Simulation summary

magnesium- and tantalum-codoped wurtzite AlN, with 25% and 12.5% of cation sites occupied, respectively, (0001) film at +3% biaxial strain, one quasi-random Al30Mg12Ta6N48 cell, uniform polarization reversal through the layered hexagonal structure / r2SCAN+rVV10 / volume per cation site at the transition state: 20.61 Å^3 / c/a (TS): 1.307 / calculated bandgap (at the transition state): 1.06 eV
Sc-doped wurtzite GaN with Sc on 16.7% of cation sites, (0001) film at +1% biaxial strain, one quasi-random Ga40Sc8N48 cell, lowest unconstrained path found for polarization reversal in 48 formula units / r2SCAN+rVV10 / volume per cation site at the transition state: 24.16 Å^3 / c/a (TS): 1.600 / calculated bandgap (at the transition state): 2.34 eV
layered hexagonal (held flat) AlN with Lu on 33.3% of the cation sites, stress-free, one quasi-random Al32Lu16N48 cell / r2SCAN+rVV10 / volume per cation: 23.32 Å^3 / ratio of lattice constants c/a: 1.277
antipolar orthorhombic (Pbca) ZrO2 with Ge on 6.25% of the cation sites, stress-free, one quasi-random Zr30Ge2O64 cell / r2SCAN+rVV10 / volume per cation: 33.28 Å^3
polar orthorhombic (Pca21) ZrO2 with Bi on 12.5% of the cation sites and compensating vacancies on 3.12% of the O sites, stress-free, one quasi-random Zr28Bi4O62 cell, lowest unconstrained path found for polarization reversal in 32 formula units / r2SCAN+rVV10 / volume per cation site at the transition state: 34.66 Å^3 / calculated bandgap (at the transition state): 2.92 eV
(Li, V) co-doped layered hexagonal AlN with 4.17% Li and 4.17% V on the cation sites, layers held flat, stress-free, one quasi-random Al44Li2V2N48 cell / r2SCAN+rVV10 / volume per cation: 19.47 Å^3 / ratio of lattice constants c/a: 1.260
wurtzite GaN with Gd on 8.33% of the cation sites, (0001) film at -1% biaxial strain, one quasi-random Ga44Gd4N48 cell / r2SCAN+rVV10 / volume per cation: 23.33 Å^3 / ratio of lattice constants c/a: 1.641 / mean wurtzite u value: 0.3761 / half the trace of the in-plane stress tensor (tensile positive): -4.0 GPa
(Zn, Hf) co-doped layered hexagonal AlN with 8.33% Zn and 8.33% Hf on the cation sites, layers held flat, stress-free, one quasi-random Al40Zn4Hf4N48 cell / r2SCAN+rVV10 / volume per cation: 20.49 Å^3 / ratio of lattice constants c/a: 1.276
wurtzite AlN co-doped with Ca on 4.17% of cation sites and O on 4.17% of anion sites, stress-free, one quasi-random Al46Ca2N46O2 cell / r2SCAN+rVV10 / volume per cation: 21.16 Å^3 / ratio of lattice constants c/a: 1.595 / mean wurtzite u value: 0.3831
tetragonal (P42/nmc) phase of ZrO2 doped with Ba on 3.12% of cation sites, with 1.56% of the O sites vacant for charge compensation, clamped to the polar phase's (001) plane at -1% biaxial strain, in its own lowest orientation, one quasi-random Zr31BaO63 cell / r2SCAN+rVV10 / volume per cation: 33.69 Å^3 / half the trace of the in-plane stress tensor (tensile positive): -3.7 GPa
polar Pca2₁ Hf0.5Zr0.5O2 containing Al on 6.25% of cation sites together with compensating O-site vacancies on 1.56% of O sites, (111) film at -2% biaxial strain, one quasi-random Hf15Zr15Al2O63 cell, lowest unconstrained path found for polarization reversal in 32 formula units / r2SCAN+rVV10 (remark: the polar phase is strongly distorted) / volume per cation site at the transition state: 32.96 Å^3 / calculated bandgap (at the transition state): 4.26 eV
Pca2_1 Hf0.5Zr0.5O2:(Gd,Ti) with 12.5% Gd and 6.25% Ti on the cation sublattice and 3.12% charge-compensating V_O on the O sublattice, stress-free, one quasi-random Hf13Zr13Gd4Ti2O62 cell, lowest unconstrained path found for polarization reversal in 32 formula units / r2SCAN+rVV10 (remark: the polar phase is strongly distorted; 4f levels left out) / volume per cation site at the transition state: 34.26 Å^3 / calculated bandgap (at the transition state): 3.47 eV
aluminum-substituted HfO2 in the polar oIII phase (Pca2_1, 12.5 cat.% dopant aggregated on neighboring cation sites, compensated by V_O on 3.12% of the O sublattice), stress-free, Hf28Al4O62 cell, uniform polarization reversal through the tetragonal structure / r2SCAN+rVV10 (remark: the tetragonal structure is distorted) / volume per cation site at the transition state: 33.15 Å^3 / calculated bandgap (at the transition state): 4.55 eV
In-doped wurtzite GaN with In on 4.17% of cation sites, stress-free, one quasi-random Ga46In2N48 cell, lowest unconstrained path found for polarization reversal in 48 formula units / r2SCAN+rVV10 / volume per cation site at the transition state: 23.53 Å^3 / c/a (TS): 1.651 / calculated bandgap (at the transition state): 2.07 eV
tetragonal (P42/nmc) phase of Hf0.5Zr0.5O2 doped with Ca on 3.12% of cation sites, with 1.56% of the O sites vacant for charge compensation, clamped to the polar phase's (111) plane at +2% biaxial strain, in its own lowest orientation, one quasi-random Zr16Hf15CaO63 cell / r2SCAN+rVV10 (remark: the tetragonal cell is distorted, and is tetragonal only on average) / volume per cation: 33.90 Å^3 / half the trace of the in-plane stress tensor (tensile positive): 2.1 GPa
B-doped wurtzite GaN with B on 16.7% of cation sites, (0001) film at -3% biaxial strain, one quasi-random Ga40B8N48 cell / r2SCAN+rVV10 / volume per cation: 19.65 Å^3 / ratio of lattice constants c/a: 1.718 / mean wurtzite u value: 0.3719 / half the trace of the in-plane stress tensor (tensile positive): -16.7 GPa